Computed values

Task: estimate the r2SCAN+rVV10 result for C9H6EuN3O7 (space group #2).
Answer: elastic constant (C11) 38.1 GPa, elastic constant (C12) 25.8 GPa, elastic constant (C13) 19.5 GPa, elastic constant (C22) 59.5 GPa, elastic constant (C23) 23.1 GPa and elastic constant (C33) 66.8 GPa

Task: estimate the r2SCAN meta-GGA result for orthorhombic Ba2SiO4 (space group Pnma).
Answer: elastic constant (C44) 22.1 GPa, elastic constant (C55) 43.5 GPa and elastic constant (C66) 45.4 GPa

Q: What does r2SCAN meta-GGA give for V4Ru3Rh (space group #123)?
A: The elastic constant (C11) is 393 GPa, the elastic constant (C12) is 121 GPa, the elastic constant (C13) is 218 GPa, the elastic constant (C33) is 306 GPa, the elastic constant (C44) is 93.5 GPa and the elastic constant (C66) is 84.5 GPa.

Q: What does r2SCAN meta-GGA give for FeCu5Al2 (space group #123)?
A: The elastic constant (C11) is 192 GPa, the elastic constant (C12) is 107 GPa, the elastic constant (C13) is 140 GPa, the elastic constant (C33) is 167 GPa, the elastic constant (C44) is 100 GPa and the elastic constant (C66) is 77.6 GPa.

Task: estimate the r2SCAN meta-GGA result for FeCoB2 (space group #38).
Answer: elastic constant (C11) 485 GPa, elastic constant (C12) 215 GPa, elastic constant (C13) 211 GPa, elastic constant (C22) 401 GPa, elastic constant (C23) 169 GPa and elastic constant (C33) 519 GPa

Task: estimate the r2SCAN meta-GGA result for AgV3O8 (space group #12) (remark: elastically unstable).
Answer: elastic constant (C44) 11.8 GPa, elastic constant (C55) 36.3 GPa, elastic constant (C66) 20.4 GPa, elastic constant (C15) 27.1 GPa, elastic constant (C25) 13.1 GPa and elastic constant (C35) 19.5 GPa

Task: estimate the r2SCAN meta-GGA result for Mg2ZnGa (space group #123).
Answer: elastic constant (C11) 58.5 GPa, elastic constant (C12) 56.4 GPa, elastic constant (C13) 49.5 GPa, elastic constant (C33) 69.7 GPa, elastic constant (C44) 35.7 GPa and elastic constant (C66) 34.5 GPa

Task: estimate the r2SCAN+rVV10 result for C2H10Cl2N2 (space group #14).
Answer: elastic constant (C11) 27.5 GPa, elastic constant (C12) 13.2 GPa, elastic constant (C13) 12.5 GPa, elastic constant (C22) 42.3 GPa, elastic constant (C23) 22.4 GPa and elastic constant (C33) 36.6 GPa

Task: estimate the r2SCAN meta-GGA result for KNa2YSi6O15 (space group #74).
Answer: elastic constant (C11) 146 GPa, elastic constant (C12) 64.7 GPa, elastic constant (C13) 29.1 GPa, elastic constant (C22) 127 GPa, elastic constant (C23) 39.5 GPa and elastic constant (C33) 89.5 GPa

Task: estimate the r2SCAN meta-GGA result for InAsO4·H2O (space group P-1).
Answer: elastic constant (C11) 93.9 GPa, elastic constant (C12) 34.3 GPa, elastic constant (C13) -2.1 GPa, elastic constant (C22) 155 GPa, elastic constant (C23) 25.7 GPa and elastic constant (C33) 128 GPa

Q: What does r2SCAN meta-GGA give for LaRhSi3 (space group #107)?
A: The elastic constant (C11) is 203 GPa, the elastic constant (C12) is 73.6 GPa, the elastic constant (C13) is 81.5 GPa, the elastic constant (C33) is 216 GPa, the elastic constant (C44) is 70.9 GPa and the elastic constant (C66) is 59.4 GPa.

Task: estimate the r2SCAN meta-GGA result for Zr5Rh (space group #65).
Answer: elastic constant (C44) 55.9 GPa, elastic constant (C55) 30.9 GPa and elastic constant (C66) 38.6 GPa

Q: What does r2SCAN+rVV10 give for C14H11N3O2 (space group #2)?
A: The elastic constant (C44) is 6.1 GPa, the elastic constant (C55) is 3.3 GPa, the elastic constant (C66) is 4.2 GPa, the elastic constant (C14) is -0.1 GPa, the elastic constant (C15) is 1.1 GPa and the elastic constant (C16) is 0.3 GPa.

Q: What does r2SCAN meta-GGA give for CaPd2Ga5 (space group #71)?
A: The elastic constant (C44) is 35.1 GPa, the elastic constant (C55) is 30.0 GPa and the elastic constant (C66) is 33.7 GPa.

Task: estimate the r2SCAN+U+rVV10 result for Rb3Mn2Br7 (space group #139).
Answer: elastic constant (C11) 45.7 GPa, elastic constant (C12) 11.8 GPa, elastic constant (C13) 14.3 GPa, elastic constant (C33) 43.3 GPa, elastic constant (C44) 5.7 GPa and elastic constant (C66) 12.5 GPa

Task: estimate the r2SCAN meta-GGA result for Ba3NbO6 (space group #1).
Answer: elastic constant (C45) -3.9 GPa, elastic constant (C46) 1.8 GPa and elastic constant (C56) 0.1 GPa

Q: What does r2SCAN meta-GGA give for CaGeO3 (space group #148)?
A: The elastic constant (C11) is 301 GPa, the elastic constant (C12) is 144 GPa, the elastic constant (C13) is 84.2 GPa, the elastic constant (C33) is 232 GPa, the elastic constant (C44) is 67.9 GPa and the elastic constant (C14) is 7.6 GPa.

Task: estimate the r2SCAN meta-GGA result for SrS (space group #221).
Answer: elastic constant (C11) 161 GPa, elastic constant (C12) 4.1 GPa and elastic constant (C44) 7.7 GPa

Task: estimate the r2SCAN meta-GGA result for WNi4Pt3 (space group #12).
Answer: elastic constant (C46) 11.8 GPa

Task: estimate the r2SCAN+U result for Co3Sb(PO4)4 (space group #6).
Answer: elastic constant (C46) -4.7 GPa

Task: estimate the r2SCAN meta-GGA result for sillenite-type Bi12SiO20.
Answer: elastic constant (C11) 129 GPa, elastic constant (C12) 30.6 GPa and elastic constant (C44) 22.6 GPa
In the lab, Bi12SiO20 (I23) shows a C11 of 129.8 GPa (cubic, single crystal, 298 K), a C12 of 30.2 GPa and a C44 of 24.7 GPa.

Q: What does r2SCAN meta-GGA give for LaP3O9 (space group C2221)?
A: The elastic constant (C44) is 11.0 GPa, the elastic constant (C55) is 17.1 GPa and the elastic constant (C66) is 24.8 GPa.

Q: What does r2SCAN meta-GGA give for Er2RhSi3 (space group #194)?
A: The elastic constant (C11) is 280 GPa, the elastic constant (C12) is 95.5 GPa, the elastic constant (C13) is 50.7 GPa, the elastic constant (C33) is 160 GPa and the elastic constant (C44) is 67.9 GPa.

Task: estimate the r2SCAN meta-GGA result for Ag2In2Ga (space group #12) (remark: elastically unstable).
Answer: elastic constant (C46) -11.2 GPa

Task: estimate the r2SCAN meta-GGA result for ScAlGe (space group Cmcm).
Answer: elastic constant (C11) 194 GPa, elastic constant (C12) 68.4 GPa, elastic constant (C13) 39.7 GPa, elastic constant (C22) 147 GPa, elastic constant (C23) 46.8 GPa and elastic constant (C33) 223 GPa

Task: estimate the r2SCAN+rVV10 result for C15H10ClNO2 (space group #2).
Answer: elastic constant (C11) 21.6 GPa, elastic constant (C12) 10.4 GPa, elastic constant (C13) 6.6 GPa, elastic constant (C22) 21.8 GPa, elastic constant (C23) 9.4 GPa and elastic constant (C33) 27.7 GPa

Task: estimate the r2SCAN+rVV10 result for Ga2S3 (space group #8).
Answer: elastic constant (C46) -0.8 GPa

Task: estimate the r2SCAN meta-GGA result for Ba2Pd2Al3 (space group #12).
Answer: elastic constant (C11) 88.0 GPa, elastic constant (C12) 40.1 GPa, elastic constant (C13) 29.1 GPa, elastic constant (C22) 99.4 GPa, elastic constant (C23) 47.7 GPa and elastic constant (C33) 101 GPa

Q: What does r2SCAN+rVV10 give for TlSmP2Se6 (space group #4)?
A: The elastic constant (C11) is 54.8 GPa, the elastic constant (C12) is 21.6 GPa, the elastic constant (C13) is 19.5 GPa, the elastic constant (C22) is 45.8 GPa, the elastic constant (C23) is 22.8 GPa and the elastic constant (C33) is 37.8 GPa.

Q: What does r2SCAN meta-GGA give for Mn7InN2 (space group #123)?
A: The elastic constant (C11) is 210 GPa, the elastic constant (C12) is 64.2 GPa, the elastic constant (C13) is 53.6 GPa, the elastic constant (C33) is 208 GPa, the elastic constant (C44) is 64.3 GPa and the elastic constant (C66) is 74.0 GPa.

Q: What does r2SCAN meta-GGA give for KPF6 (space group #148)?
A: The elastic constant (C11) is 40.1 GPa, the elastic constant (C12) is 13.3 GPa, the elastic constant (C13) is 10.3 GPa, the elastic constant (C33) is 48.3 GPa, the elastic constant (C44) is 8.4 GPa and the elastic constant (C14) is 3.6 GPa.

Task: estimate the r2SCAN meta-GGA result for Ba2ZnSe2F2 (space group #115).
Answer: elastic constant (C11) 101 GPa, elastic constant (C12) 25.6 GPa, elastic constant (C13) 40.5 GPa, elastic constant (C33) 63.6 GPa, elastic constant (C44) 36.0 GPa and elastic constant (C66) 24.8 GPa